SevenNet-l3i5 (machine-learned potential) run on NbRu3O8 [C2/m] finished: formation energy = -1.38 eV/atom
PET-OMAD-S (machine-learned potential) run on ordered Ga0.5Al0.5As0.25Sb0.75 [Fmm2], Aem2 order finished: formation energy = -0.17 eV/atom